Computed values

beta-silicon nitride(0001) surface, 5.9 Å thick layer | DFT-HSE06 | electron affinity χ: 3.4 eV; vs measured: Si3N4 (amorphous): electron affinity 2 eV
hcp nickel(0001) surface in P6_3/mmc, 4.0 Å thick layer | DFT (LDA) | E_surf: 2.4 J/m2; vs measured: Ni (Fm-3m): mean surface energy 2.28 J/m²
PtZrS2Se2 in Pm | GLLB-SC (remark: doubtful) | electron effective mass: 0.57 m₀
AlInPAs in R3m | DFT-PBEsol | calculated minimum vertical band gap: 0.798 eV